Within DFT (r2SCAN), FrRb(O2)2 [C2/m] is found to have a magnetic polarization J of 0.17 T.
Within DFT (r2SCAN), cubic ZnAlCr4S8 [F-43m] is found to have a magnetic polarization J of 0.59 T and a spin polarization at EF of 77 %.
monoclinic Rb2GaNpBr6 [P21/c] was studied in r2SCAN+U, where its magnetic polarization J equals 0.12 T.
Within DFT (r2SCAN), orthorhombic Ni14ZnIn [Amm2] is found to have a magnetic polarization J of 0.56 T and a spin polarization at EF of -71 %.
Within r2SCAN+U+rVV10, Cs2KMnI6 [P-3m1] is found to have a magnetic polarization J of 0.10 T and a spin polarization at EF of 100 %.
Within r2SCAN+rVV10, rhombohedral Ba3IrPt [R-3m] is found to have a magnetic polarization J of 0.033 T and a spin polarization at EF of -32 %.
rhombohedral CeIrH6 [R-3m] was studied in DFT (r2SCAN), where its magnetic polarization J equals 0.16 T.
Within DFT (r2SCAN), orthorhombic Ca5Ga2N4 [Cmce] is found to have a magnetic polarization J of 0.042 T and a spin polarization at EF of 69 %.
Within DFT (r2SCAN), tetragonal Mn3Si4 [I4/mmm] is found to have a magnetic polarization J of 0.12 T and a spin polarization at EF of -85 %.
tetragonal Sc2FeRh5B2 [P4/mbm] was studied in DFT (r2SCAN), where its magnetic polarization J equals 0.42 T and its spin polarization at EF equals 8 %. In the lab, Sc2FeRh5B2 (P4/mbm) shows a saturation moment per atom of 0.33 μB (ordered Ti3Co5B2 type, maximum measured value).
rhombohedral Na3MnNp3S8 [R-3m] was studied in DFT (r2SCAN), where its magnetic polarization J equals 0.49 T and its spin polarization at EF equals 100 %.
LuPuSe2 [R-3m] was studied in DFT (r2SCAN), where its magnetic polarization J equals 0.72 T and its spin polarization at EF equals 63 %.
TiTa6Sn [Amm2] was studied in DFT (r2SCAN), where its magnetic polarization J equals 0.036 T and its spin polarization at EF equals 5 %.
Ti2Au3Zn [P-3m1] was studied in DFT (r2SCAN), where its magnetic polarization J equals 0.17 T and its spin polarization at EF equals 34 %.
monoclinic Y2PtGe2 [C2/m] was studied in DFT (r2SCAN), where its magnetic polarization J equals 0.036 T and its spin polarization at EF equals 50 %.
Within DFT (r2SCAN), orthorhombic Eu2Mo3O12 [Pba2] is found to have a magnetic polarization J of 0.47 T.